First-principles data

1. CeZnPO (R-3m, no. 166): r2SCAN shifted to the HSE06 gap long-wavelength limit of the optical refractive index n<sub>∞</sub> 2.73, high-frequency dielectric constant 7.46, refractive index at 589 nm 3.57, zero-frequency electronic birefringence Δn(0) 0.004, birefringence Δn at 589 nm 0.508, photon energy hν at the 1 per micron onset of direct absorption 2.09 eV
2. Sc3MgO (Pm): r2SCAN stiffness matrix element C<sub>46</sub> 9.7 GPa